First-principles data

harmonic transition-state theory on r2SCAN+rVV10//rev-vdW-DF2 predicts that the reaction Mo((CH3)3CN)2(N(CH3)2)2* → Mo((CH3)3CN)2(CH3NCH2)(N(CH3)2)* + H* on Mo(110) precovered with 14.3 Si per nm² (1.75 nm² cell) (remark: the same calculation in rev-vdW-DF2 missed its lab check on clean surfaces' barriers; an adsorbed state may be short-lived) has a log10 of the forward rate constant in s⁻¹ (200 °C) of -4.1, a log10 of the forward rate constant in s⁻¹ (300 °C) of -1.1 and a log10 of the forward rate constant in s⁻¹ (400 °C) of 1.0.
RPBE//rev-vdW-DF2 predicts that TiBr4 adsorbed on Si-terminated C54-TiSi2(111) precovered with 3.7 N(CH3)2 per nm² (1.36 nm² cell) (remark: a rough estimate, and no saddle; the path's top lies elsewhere) has an energy to press the molecule through the layer, relative to the gas of 2.51 eV.
r2SCAN + T-matrix and Boltzmann transport predicts that Al-site Ni (NiAl) in wurtzite AlN (q = -1, S = 2/2, without phonon–carrier scattering, n$_{def}$ = 1×10²⁰ cm⁻³) (remark: this method missed its lab check on dopants that give free carriers; the defect's scattering is probably a little low; leaves out scattering by the defect's spin or reorientation) has a mean phonon-defect scattering rate from the force-constant change alone (2 THz) of 1.8 ns⁻¹, a mean phonon-defect scattering rate from the force-constant change alone (3 THz) of 14 ns⁻¹, a mean phonon-defect scattering rate from the force-constant change alone (4 THz) of 86 ns⁻¹, a mean phonon-defect scattering rate from the force-constant change alone (6 THz) of 100 ns⁻¹, a mean phonon-defect scattering rate from the force-constant change alone (8 THz) of 89 ns⁻¹ and a mean phonon-defect scattering rate from the force-constant change alone (12 THz) of 70 ns⁻¹.
HSE06 on r2SCAN geometries predicts that a Ga atom (bonded to 4 O; 2.37 Å from the defect) at interstitial H (charge -1; as a hydroxyl; nearest metals Ga at 2.3 Å, Ga at 2.4 Å, In at 2.8 Å, In at 2.8 Å and Zn at 2.9 Å) in amorphous In-Ga-Zn oxide (In:Ga:Zn = 1:1:2) (remark: such values missed their lab check; a learned potential made the glass; it may ionize in a larger cell; metals trap two of the electrons, and in HSE06 such forms are almost never as stable as charge +1; includes a lasting rearrangement of the glass; the sign means little, as η is near 1) has a quadrupole coupling C_Q of ⁷¹Ga of -12.0 MHz.
r2SCAN gives an O atom (bonded to 3 In; 2.84 Å from the defect) at interstitial H (charge -1; as H on metal; nearest metals In at 1.8 Å, In at 1.9 Å, In at 2.9 Å, In at 3.2 Å and In at 3.3 Å) in amorphous In-Ga mixed oxide with a molar In-to-Ga ratio of 3:1 (remark: not checked against measurements; a learned potential made the glass; usually not the lowest form at this charge; without the cell's charged background, about 0.2 eV higher per unit of positive charge; with the core hole its sign may differ) an initial-state O 1s binding-energy shift (relative to its element's mean in the defect-free film) of -0.67 eV and an initial-state O 1s binding-energy shift (relative to the same atom without the defect) of -0.21 eV.
r2SCAN gives F on O's site next to Fe on Ga's site in beta-Ga2O3 (C2/m) (in its lowest form at each charge) (remark: the supercell may bias an open shell's anisotropy; not checked against measurements) a lowest principal value of the elastic dipole (positive if it expands the crystal) (charge +1, Fermi level at the valence band top) of 1.9 eV, a middle principal value of the elastic dipole (positive if it expands the crystal) (charge +1, Fermi level at the valence band top) of 3.9 eV and a highest principal value of the elastic dipole (positive if it expands the crystal) (charge +1, Fermi level at the valence band top) of 4.8 eV.
harmonic transition-state theory on rev-vdW-DF2 gives the decomposition of surface-bound CH$_3$CHCH$_2$N(CH$_3$)CH$_3$ to surface-bound CH$_3$CHCH$_2$ and N(CH$_3$)$_2$ on aluminum-terminated Ni$_2$Al$_3$(10$\bar{1}$1) (remark: this method missed its lab check on barriers) a log10 of the forward rate constant in s⁻¹ (200 °C) of 3.1, a log10 of the forward rate constant in s⁻¹ (300 °C) of 5.2, a log10 of the forward rate constant in s⁻¹ (400 °C) of 6.7 and a log10 of the backward rate constant in s⁻¹ (300 °C, per site at unit coverages) of -4.4.
r2SCAN predicts that vacancy-mediated migration of Cd in cubic TiN (Fm$\bar{3}$m) (Ti-site substitutional–vacancy pair, vacancy also on the Ti site) (remark: this method missed its lab check) has an activation energy of diffusion at a fixed vacancy concentration of 3.52 eV.
r2SCAN+rVV10 gives the etch step (*Ge)GeF3 + HF(g) → *GeH + GeF4(g) (HF breaking the last Ge-Ge back bond; once the site has reacted with 2 F2) on Ge(100)-(2×1), with one F on each dimer atom (1.28 nm² cell) (remark: other bonds change too) a zero-point correction to the activation barrier (from the adsorbed state) of -0.13 eV and a zero-point correction to the transition-state energy (relative to the separated reactants) of -0.06 eV.
HSE06-D3(BJ)//r2SCAN+rVV10 with a ωB97M-V cluster correction gives the etch step (*Si)2(*SiCl)SiCl + Cl(g) → (*Si)2SiCl2 + *SiCl• (Cl• breaking the Si-Si dimer bond; biaxially strained by -2%) on (2×1)-reconstructed Si(100) carrying one Cl on every dimer atom (simulation cell with a 1.14 nm² cross-section parallel to the surface) (remark: r2SCAN+rVV10 missed its lab check on barriers; a barrierless path may exist; semilocal DFT tends to lower or remove radicals' barriers; the saddle may be that of another motion; without the halogen atom's spin-orbit coupling) a transition-state energy (relative to the separated reactants) of -0.05 eV.
HSE06 gives Zn on Al's site next to Zn on Al's site in α-Al2O3 (R-3c) (charge -1, spin 1/2, about C1 symmetry, nucleus: Al with 6 O at 1.86 to 1.97 Å, 1.86 Å from the atom with the most spin) (remark: HSE06, which gave the structure, may spread the hole too far) a quadrupole coupling eQVzz/h of ²⁷Al of -1.71 MHz, a field-gradient asymmetry η of 0.47, a net spin on the atom (in its Voronoi cell) of -0.004 electrons, a net s spin on the atom (in its PAW sphere) of -0.002 electrons, a net p spin on the atom (in its PAW sphere) of -0.003 electrons and a net d spin on the atom (in its PAW sphere) of -0.001 electrons.
r2SCAN gives an isolated [100] wire in vacuum, 1.5 nm in diameter, of tetragonal Al$_3$Os$_2$ (I4/mmm) (40 atoms per unit cell, composition Al$_{24}$Os$_{16}$) a share of the bulk's bonds lost in the ideal cut (bonds of up to 3.2 Å) of 17 % and a share of undercoordinated atoms in the ideal cut of 60 %.
r2SCAN+rVV10 gives a 4-atom Sn cluster on Pt(111) (lowest form found, unreacted with the surface) (remark: this method missed its lab check; the program warned about an electronic state) a binding energy per atom against isolated adatoms (positive if bound) of -0.25 eV, an energy to detach one atom as an isolated adatom of -0.44 eV, a binding energy per atom against free atoms (positive if bound) of 5.19 eV and an energy to split into adsorbed clusters of 2 and 2 atoms of -0.55 eV.
one-shot HSE06 on r2SCAN+rVV10 orbitals and geometries gives a free-standing (-111) film of 5 cation layers cut from monoclinic (P21/c) Hf0.5Zr0.5O2 (Hf and Zr in alternate planes, with 4 × (O replaced by 2 F) on each face per 44 Å² cell) (remark: not checked against measurements) a change in ionisation energy from the bare film (from the bulk band edge, mean of both faces) of 2.38 eV.
optB86b-vdW on r2SCAN geometries predicts that Zn solute in hexagonal NbN (P$\bar{6}$m2) (chemical potentials bounded by the elemental phases or spontaneous vacancy formation, competing compounds not considered) (remark: the same calculation in r2SCAN missed its lab check) has an equilibrium activation energy of diffusion by Nb vacancies, from its most stable site (Nb-rich) of 5.65 eV, an equilibrium activation energy of diffusion by N vacancies, from its most stable site (Nb-rich) of 5.98 eV, an equilibrium activation energy of diffusion by Nb vacancies, from its most stable site (N-rich) of 2.98 eV and an equilibrium activation energy of diffusion by N vacancies, from its most stable site (N-rich) of 13.99 eV.
LAK on r2SCAN geometries gives an O atom (bonded to 1 In, 1 Ga and 1 Zn; to 1 In and 2 Ga without the defect; 1.98 Å from the defect) at an O vacancy (charge +2; the missing O was bonded to 1 In, 2 Ga and 1 Zn; nearest metals Zn at 2.2 Å, Ga at 2.3 Å, Ga at 2.3 Å, In at 2.5 Å and Ga at 3.3 Å) in amorphous In-Ga-Zn oxide (In:Ga:Zn = 2:3:1) (remark: such values missed their lab check; a learned potential made the glass; includes a lasting rearrangement of the glass) a quadrupole coupling C_Q of ¹⁷O of 4.80 MHz.
HSE06 (partly with r2SCAN force constants) + T-matrix and Boltzmann transport gives Li in an interstitial position ($\mathrm{Li_{i}}$) in tetragonal rutile SnO$_2$ (direction-averaged, q = +1, n$_{def}$ = 1e20 cm⁻³, carrier-phonon scattering not included) (remark: the same calculation in r2SCAN missed its lab check on dopants that give free carriers; the defect's scattering is probably a little low) a reduction of the lattice thermal conductivity at 300 K of 15 % and an added thermal resistivity at 300 K of 3.7 m K/kW.
optB88-vdW on rev-vdW-DF2 geometries gives an ordered monolayer of the carboxylic acid C7HF5O2 (R-COOH → RCOO* + ½ H2, R = pentafluorophenyl) on clean W(110) (packing density 3.54 molecules/nm², 2 per supercell) (remark: not checked against measurements; a carboxylate has bent over, and binds through its carbon too) a reaction energy per molecule (from the uncoated surface and the gas, negative if favourable) of -2.87 eV.
RPBE//rev-vdW-DF2 predicts that adsorbed TiBr$_4$ on the Al-terminated γ-phase TiAl(110) slab with a preadsorbed Br coverage of 7.3 nm⁻² (1.37 nm² of surface per periodic cell) (remark: the same calculation in rev-vdW-DF2 missed its lab check on clean surfaces; the surface itself rearranges; an adsorbed state may be short-lived; the layer has a lower arrangement that the search missed; may include a further rebuilding of the surface; it binds differently on the clean surface) has a change in adsorption energy from the clean surface (positive if weaker) of 1.80 eV.
rev-vdW-DF2//r2SCAN+rVV10 predicts that the reaction O-SiH2Me* + NH3 → O-SiHMe(NH2)* + H2 (co-reactant's ligand exchange; following O-H* + SiH3Me → O-SiH2Me* + H2; the grafted Si is bonded to one O of the surface) on (101)-oriented alpha-cristobalite SiO$_2$ with a silanol number of 4.9 OH/nm2 (all single silanols) (calculated in a cell of 1.63 square nanometers) (remark: r2SCAN+rVV10 missed its lab check on barriers; a higher saddle may lie on the way) has an activation barrier (from the adsorbed state) of 1.30 eV, a transition-state energy (relative to the separated reactants) of 0.56 eV and a reverse barrier (from the adsorbed products) of 1.53 eV.
transition-state theory on rev-vdW-DF2 with r2SCAN+rVV10's prefactor predicts that a single Ti adatom on monolayer h-BN under 3% of biaxial tension (remark: the same calculation in r2SCAN+rVV10 missed its lab check on barriers; a closer site of lower spin may have been missed) has a rate per path of hopping in the easiest direction (25 °C) of 8.1e+08 s⁻¹, a rate per path of hopping in the easiest direction (100 °C) of 4.7e+09 s⁻¹, a rate per path of hopping in the easiest direction (250 °C) of 3.5e+10 s⁻¹ and a rate per path of hopping in the easiest direction (400 °C) of 1.1e+11 s⁻¹.
r2SCAN+rVV10 gives Sb on Se's site in free-standing monolayer PdSe2 (pentagonal) (remark: not checked against measurements) a formation energy when neutral (from solid Sb and solid Se) of 0.85 eV.
r2SCAN with a full core hole predicts that an O atom (neighbours Zn at 1.86 Å (which has 4 O), In at 2.09 Å (5 O), In at 2.09 Å (6 O)) in amorphous In-Zn mixed oxide with a molar In-to-Zn ratio of 2:1 (defect-free quenched configuration #6, spectral broadening 1 eV, measured ZnO peak used as the energy calibration standard) (remark: such values missed their lab check; a learned potential made the glass) has an onset of the O K-edge absorption (where the cross-section reaches 0.25 Mb) of 531.26 eV, a centroid of the O K-edge absorption (over 528 to 548 eV) of 538.61 eV, a peak energy of the O K-edge absorption (1st of 4 peaks) of 534.3 eV, a peak energy of the O K-edge absorption (2nd of 4 peaks) of 537.9 eV, a peak energy of the O K-edge absorption (3rd of 4 peaks) of 540.0 eV and a peak energy of the O K-edge absorption (4th of 4 peaks) of 544.2 eV.
one-shot HSE06 on r2SCAN+rVV10 orbitals and geometries gives a substrate-free ZrO$_2$ film with a thickness of 6 cation layers, cut parallel to the (100) plane of the polar Pca21 crystal (polar axis c, 1×2 cell, bare, doped with 1 N for O and 1 F for O per 51 Å² cell, dopants in the outermost cation layer) (remark: not checked against measurements; the k-mesh can miss a band edge) an ionisation energy (face near the dopants) of 7.65 eV, an ionisation energy (far face) of 8.05 eV, an electron affinity (face near the dopants) of 2.89 eV, an electron affinity (far face) of 3.29 eV and a computed band gap (counting any surface states) of 4.76 eV.
HSE06 on r2SCAN geometries predicts that an additional silver atom in the amorphous Si$_4$O$_5$N$_2$ matrix (charge state +1, averaged over cells) (remark: not checked against measurements; a learned potential made the glass) has a barrier to migrate 10 Å from its lowest site of 0.90 eV.
r2SCAN with HSE06 band edges gives La-site Ta (TaLa) in C-type La$_2$O$_3$ (Wyckoff position 24d, coordinated by 6 O at an average distance of 2.45 Å) (remark: a further charge may be stable) a lowest stable charge of 1 e.
r2SCAN gives an O atom (neighbours Zn at 1.85 Å (which has 3 O), In at 2.10 Å (4 O), Ga at 2.14 Å (5 O), In at 2.19 Å (6 O); 2.54 Å from the defect) at an O vacancy with one H 2.8 Å away (charge 0; as H on metal; the missing O was bonded to 1 Ga and 3 Zn; the metals nearest to the vacant site are Zn at 1.9 Å, In at 2.2 Å, Zn at 2.6 Å, Zn at 2.7 Å and Zn at 3.1 Å) in a-InGaZnO$_4$ cooled at a rate of 3 × 10¹² K/s (remark: a learned potential made the glass; it may ionize in a larger cell; this form is never the stable one in HSE06) a net s spin on the atom (in its PAW sphere) of 0.005 electrons and a net p spin on the atom (in its PAW sphere) of 0.041 electrons.
PBE0-D3(BJ)//ωB97X-D3(BJ) predicts that the gas-phase dissociative electron attachment e⁻ + TeH(OtBu) → TeH⁻ + OtBu (remark: not checked against measurements) has a thermochemical threshold energy at 0 K of -0.01 eV.
HSE06 ΔSCF on r2SCAN+rVV10 geometries gives a surface In atom (bonded to 5 O; 1.3 Å below the adsorbate-free surface's top heavy atom) beside the adsorbed product of the step O-H* + ZrCp(NMe2)3 → O-Zr(C5H5)(NMe2)2* + HNMe2 on hydroxylated (111) surface of bixbyite-type In$_2$O$_3$ with a bridging OH coverage of 3.4 nm⁻² (θ = 0.56 nm⁻²) (remark: its lab check passed, but had no case like this; the product may have lower forms) a core-level In 3d5/2 binding-energy shift (relative to the substrate's own line) of 0.21 eV.
r2SCAN+rVV10 on rev-vdW-DF2 geometries gives an ordered monolayer of the amine C4H11N (R-NH2 → RNH2*, R = butyl) on clean Ru(10$\bar{1}$0) (packing density 3.49 molecules/nm², 2 per supercell) (remark: this kind of calculation missed its lab check; such changes were mostly too negative) a change in work function on coating of -2.66 eV.
transition-state theory with Eckart tunneling on ωB97M-V//ωB97X-D3(BJ) predicts that the gas-phase oxidative addition NbCp(CO)3 + SiH2Cl2 → NbH(SiHCl2)Cp(CO)3 (remark: this method missed its lab check on rates; in ωB97M-V at 300 °C it's limited by collisions, so only an upper bound; overstated, as the saddle lies below the reactants; may be far slower at low pressure) has a log10 of the reaction probability per collision (100 °C, high-pressure limit) of 0.0, a log10 of the reaction probability per collision (200 °C, high-pressure limit) of 0.0, a log10 of the reaction probability per collision (300 °C, high-pressure limit) of 0.0 and a log10 of the reaction probability per collision (400 °C, high-pressure limit) of 0.0.
r2SCAN gives an In atom (bonded to 4 O at 2.04 to 2.17 Å) in amorphous oxide with a metal composition of In:Ga:Zn = 2:1:3 (non-defective cell, melt-quench realization 3) (remark: such values missed their lab check, which had only other elements; a learned potential made the glass) a quadrupole coupling C_Q of ¹¹⁵In of 184 MHz and a field-gradient asymmetry η of 0.59.